otherwise H-covered Si(001)-2×1 with rebonded SB steps, reaction Ga(CH3)3(g) → Ga(CH3)2* + CH3* (dissociative adsorption) at the two atoms of the upper terrace's last dimer (bare Si and bare Si), 4.73 nm² cell / r2SCAN+rVV10 (remark: not checked against measurements; a bare dimer is flat rather than buckled in some state) / ΔE$_{ads}$ before reaction (negative if bound): -0.72 eV / ΔE$_{rxn}$ from the separated reactants to the product: -2.76 eV
amorphous SiO$_2$ surface with an OH density of 4.1 nm⁻², etch step (*O)3Si(OH) + H2O(g) → (*O)2Si(OH)2 + *OH (H2O breaking the Si-O back bond), at a site where one Si atom starts bonded to O at 1.59, O at 1.61, O at 1.64, O at 1.65 Å, 1.45 nm² cell / ωB97M-V//r2SCAN+rVV10 (remark: not checked against measurements; one patch of a glass that a learned potential made; one site of one small amorphous model; the surface is metastable, as it has a lower form) / adsorption energy of the reactant in the initial state, negative when bound: -0.67 eV / ΔE from the separated reactants to the product: -1.06 eV / E$_{rxn}$ at the lowest-energy site found, separated reactants → product: -1.23 eV
clean Si(001) 2×1, reaction Si2H6(g) → Si2H5* + H* (dissociative adsorption) at the two atoms of one dimer (bare Ge and bare Ge), 2.36 nm² cell / rev-vdW-DF2//r2SCAN+rVV10 (remark: not checked against measurements) / ΔE$_{ads}$ before reaction (negative if bound): -0.58 eV / ΔE$_{rxn}$ from the separated reactants to the product: -1.60 eV
Ge(110) with a monolayer of H (one on each outermost Ge atom), etch step (*Ge)(*GeH)2GeH + HF(g) → (*Ge)(*GeH)GeHF + *GeH2 (HF breaking the Ge-Ge chain bond), 1.36 nm² cell / rev-vdW-DF2//r2SCAN+rVV10 (remark: not checked against measurements) / energy of adsorption before reaction (negative = favourable): -0.15 eV / reaction energy ΔE$_r$ (product relative to isolated reactants): 0.60 eV
β-phase Si$_3$N$_4$(0001) with mixed surface termination, 6.0 NH$_2$ plus 6.0 NH per nm², etch step (*N)2(*NH)Si(NH2) + COF2(g) → (*N)2(*NH)SiF + NH2(COF)(g) (COF2 replacing NH2), 1.50 nm² cell / ωB97M-V//r2SCAN+rVV10 with a CCSD(T) cluster correction (remark: not checked against measurements) / adsorption energy of the reactant in the initial state, negative when bound: -0.46 eV / E$_{rxn}$, isolated reactants to isolated products: -1.61 eV / ΔE from separated reactants to adsorbed products, prior to desorption: -2.31 eV / desorption energy of the product molecule: 0.70 eV
clean amorphous HfO$_2$ surface, etch step *Hf + *OH + HF(g) → *Hf-F + H2O(g) (HF turning OH into H2O; once the site has reacted with 1 HF), 1.19 nm² cell / rev-vdW-DF2//r2SCAN+rVV10 (remark: not checked against measurements; one patch of a glass that a learned potential made) / adsorption energy of the reactant in the initial state, negative when bound: -0.44 eV / E$_{rxn}$, isolated reactants to isolated products: -0.08 eV / ΔE from separated reactants to adsorbed products, prior to desorption: -0.51 eV / desorption energy of the product molecule: 0.43 eV